GdCoC$_{2}$ in Amm2, No. 38 by r²SCAN => unscreened plasma energy of free electrons 2.02 eV, least unscreened plasma energy over polarisations 1.85 eV, lowest plasmon 16.26 eV, sunlight absorbed by an opaque piece 56 %, daylight through a 10 nm film 33 %, width of hyperbolic range 0.00 eV
Ba$_{2}$Ir$_{2}$In$_{3}$ in C2/m, No. 12 by r²SCAN => unscreened plasma energy of free electrons 2.85 eV, least unscreened plasma energy over polarisations 2.24 eV, lowest plasmon 10.97 eV, plasmonic quality −ε1/ε2 at 633 nm 0.01, sunlight absorbed by an opaque piece 47 %, daylight through a 10 nm film 34 %
HfCu5Au6 in Immm by r²SCAN => unscreened plasma energy of free electrons 5.20 eV, least unscreened plasma energy over polarisations 3.71 eV, plasmonic quality −ε1/ε2 at 633 nm 0.39, sunlight absorbed by an opaque piece 32 %, daylight through a 10 nm film 24 %, width of hyperbolic range 0.00 eV
CaYCuZn in P4mm, No. 99 by r²SCAN => unscreened plasma energy of free electrons 4.04 eV, least unscreened plasma energy over polarisations 3.18 eV, lowest plasmon 11.85 eV, plasmonic quality −ε1/ε2 at 633 nm 0.61, sunlight absorbed by an opaque piece 38 %, daylight through a 10 nm film 47 %
La$_{2}$PtTe in R$\bar{3}$m, No. 166 by r2SCAN+rVV10 => unscreened plasma energy of free electrons 2.36 eV, least unscreened plasma energy over polarisations 1.65 eV, lowest plasmon 12.90 eV, sunlight absorbed by an opaque piece 59 %, daylight through a 10 nm film 64 %, width of hyperbolic range 0.00 eV
V$_{3}$W$_{2}$Si$_{3}$ in Ibam, No. 72 by r²SCAN => unscreened plasma energy of free electrons 2.51 eV, least unscreened plasma energy over polarisations 2.30 eV, lowest plasmon 22.21 eV, sunlight absorbed by an opaque piece 41 %, daylight through a 10 nm film 19 %, width of hyperbolic range 0.00 eV
La$_{2}$Pd$_{9}$Bi in P4/mmm, No. 123 by r²SCAN => unscreened plasma energy of free electrons 3.02 eV, least unscreened plasma energy over polarisations 2.19 eV, lowest plasmon 9.83 eV, sunlight absorbed by an opaque piece 48 %, daylight through a 10 nm film 21 %, width of hyperbolic range 0.00 eV
UHfN$_{2}$ in R$\bar{3}$m, No. 166 by r²SCAN => unscreened plasma energy of free electrons 4.32 eV, least unscreened plasma energy over polarisations 4.05 eV, lowest plasmon 14.99 eV, plasmonic quality −ε1/ε2 at 633 nm 0.39, sunlight absorbed by an opaque piece 44 %, daylight through a 10 nm film 44 %